| crystal | space group | method | mean atomic volume [Å³/atom] |
|---|---|---|---|
| D-type holmium sesquisulfide | - | DFT (r2SCAN) | 23.4 |
| TiNbN (titanium niobium nitride) | P3m1 | DFT (r2SCAN) | 12.9 |